When Al on Sc's site next to a vacancy of O in cubic Sc2O3 [Ia-3] (charge +2, on the Sc site with 6 O at 2.08 to 2.16 Å, atom: Sc with 5 O at 1.97 to 2.10 Å, 2.3 Å from the defect) is calculated with PBEsol ΔSCF on r2SCAN geometries (remark: such values missed their lab check, which had only other elements), the Sc 2p core-level shift relative to the same site in the perfect crystal is 0.38 eV and the ΔE<sub>B</sub>(Sc 2p) relative to the perfect-crystal Sc site average is 0.45 eV. When a Mg<sub>Hf</sub>-Sc<sub>Hf</sub> pair in monoclinic HfO<sub>2</sub> (charge -1, atom: Sc with 6 O at 2.07 to 2.25 Å, part of the defect) is calculated with HSE06 ΔSCF on r2SCAN geometries (remark: such values missed their lab check, which had only other elements), the Sc 2p core-level shift with respect to Sc_Hf in the -1 charge state is 0.09 eV.